Simulation summary

crystal, symmetry, case, functional, remark, result
R3m-phase InGaZnO₄ doped on the In site at Hf/(Hf + In) = 25 at.% (3.1×10²¹ Hf atoms/cm³), -, "layered Ga/Zn ordering, periodically repeated neutral impurities, r2SCAN lattice of the pure host crystal, spin-orbit coupling not included", HSE06 on r2SCAN geometries, this method missed its lab check, "optical effective mass along the c axis (undoped host, rigid bands, same electron concentration) 1.05 m_0; optical effective mass for E ⊥ c (pure host, rigid bands, equal electron count) 0.532 m_0"
Co(CO)₂(NO) adsorbate on the Co/Si-terminated CoSi₂(110) facet, -, -, rev-vdW-DF2, -, "d(Co_ads–Si_surf), shortest 2.22 angstrom; minimum Co-Co bond length between adsorbate and surface 2.52 angstrom; d(C_ads–Co_surf), shortest 1.83 angstrom; length of the Co–C bond in the adsorbed state 2.04 angstrom; length of the C–O bond in the adsorbed state 1.17 angstrom; length of the Co–N bond in the adsorbed state 1.65 angstrom"
an O vacancy with added F near the interface of Si4O5N2 on Si(001), -, 0.3 Å into the amorphous Si4O5N2 from interface 1, HSE06, one site in one model; this method missed its lab check, energy of the 0/-1 charge transition level above the valence-band maximum of silicon 0.89 eV
decomposition of adsorbed Al(acac) to adsorbed Al and adsorbed acac on the (0001) surface of ruthenium, -, acac: acetylacetonate, rev-vdW-DF2, this method puts whole depositions too far uphill, ΔE_rxn (species adsorbed separately) 0.89 eV
amorphous In-Ga-Zn oxide (In:Ga:Zn = 5:1:3), -, "Zn atom (neighbours O at 1.90, 1.93, 1.94 and 2.03 Å; nearest metal Zn at 2.90 Å; 2.32 Å from the defect) at interstitial H (charge +1; as a hydroxyl; nearest metals Zn at 2.3 Å, Zn at 2.6 Å, In at 2.6 Å, In at 2.6 Å and Ga at 2.8 Å)", r2SCAN, "not checked against measurements; a learned potential made the glass; without the cell's charged background, about 0.2 eV higher per unit of positive charge; with the core hole its sign may differ", "Zn 1s binding energy shift without final-state effects, relative to the Zn average in the defect-free film -0.16 eV; Zn 1s binding energy shift in the initial-state approximation, relative to the same atom without the defect 0.17 eV"
the gas-phase ion-pair formation e⁻ + RuCpH(CO) → RuCp(CO)⁺ + H⁻ + e⁻, -, -, r2SCAN-D4//ωB97X-D3(BJ), not checked against measurements, thermochemical onset at 0 K 8.89 eV
single Ir adatom at a B-type step on Ir(111) with Ta in every other edge site, -, -, transition-state theory on PBEsol with r2SCAN+rVV10's prefactor, the same calculation in r2SCAN+rVV10 missed its lab check on barriers; the added element's arrangement is assumed, rate constant k(25 °C) per path for hops along the step's lower edge 9.4e-08 s⁻¹; rate constant k(100 °C) per path for hops along the step's lower edge 0.00068 s⁻¹; rate constant k(250 °C) per path for hops along the step's lower edge 17 s⁻¹; rate constant k(400 °C) per path for hops along the step's lower edge 4700 s⁻¹
gaseous ReH2, -, name: rhenium dihydride, B2GP-PLYP-D3(BJ)//ωB97X-D3(BJ), not checked against measurements, VDE of the anion 1.47 eV
trigonal C1 Ta2, No. 164, "Cu impurity, Δμi ≤ 0 and vacancy E_f ≥ 0 as the only bounds on the rich limits, no limits from other compounds", PBEsol on r2SCAN geometries, not checked against measurements, "equilibrium activation energy for diffusion by the interstitial mechanism, relative to its most stable site (Ta-rich limit) 3.85 eV; equilibrium activation energy for diffusion by the interstitial mechanism, relative to its most stable site (C-rich limit) 4.85 eV"
"In-Ga-Zn oxide (amorphous, 4:1:1 metal atomic ratio)", -, "O atom (bonded to 3 In at 2.07 to 2.14 Å), defect-free quenched configuration #3", r2SCAN with semicore states, such values missed their lab check; a learned potential made the glass, ¹⁷O QCC (C_Q) 2.73 MHz
rutile TiO2, P42/mnm, "Cu on Ti's site, charge 0, spin 3/2, about C1 symmetry, nucleus: O with 3 Ti at 1.93 to 2.03 Å, 4.58 Å from the atom with the most spin, mean of 2 alike", DD-PBE0 on HSE06 geometries, "a lower, rearranged state exists", "¹⁷O hyperfine coupling (Axx + Ayy + Azz)/3 -1.30 MHz; oxygen-17 anisotropic hyperfine constant b, defined by A∥ = a + 2b -1.78 MHz; electric quadrupole interaction constant eQV_zz/h of O-17 1.45 MHz; local spin population from Voronoi analysis 0.029 electrons"
monoclinic Hf1 O4 Zr1, No. 7, "(C_O–N_O) defect complex, atomically ordered alloy, global-minimum geometry for each charge state q", DD-r2SCAN, not checked against measurements, "minimum principal component of the elastic dipole tensor, charge state +3, Fermi level at the valence band maximum (positive for expansion) 1.1 eV; intermediate principal value of the force dipole tensor (elastic dipole, positive for dilation of the crystal) in the +3 charge state, EF at the valence band top 13.6 eV; largest principal elastic dipole component, q = +3, Fermi level referenced to and set at the VBM (positive sign for lattice dilation) 15.9 eV"
the gas-phase dissociation SiHClBr → SiHBr + Cl, -, -, ωB97M-V//ωB97X-D3(BJ), not checked against measurements, bond cleavage energy at 0 K 3.24 eV
gaseous OEt, -, name: ethoxyl radical, PBE0-D3(BJ)//ωB97X-D3(BJ), not checked against measurements, VDE of the anion 1.62 eV
NiAl(110) surface reaction H₂O(ad) + O(ad) → 2 OH(ad) (Al/Ni termination), -, -, rev-vdW-DF2, this method missed its lab check, activation barrier with respect to the separately adsorbed reactants 0.26 eV
gaseous ReOF4, -, name: tetrafluorooxorhenium, ωB97M-V//ωB97X-D3(BJ), not checked against measurements, vertical ionisation energy (VIE) 11.07 eV; adiabatic ionization energy 10.65 eV; vertical electron affinity (VEA) 2.52 eV; EA_adiab 2.94 eV; VDE of the anion 3.47 eV